When Cm2SiBr2 (P-3m1) is calculated with HSE06, the calculated gap of one spin is 1.02 eV.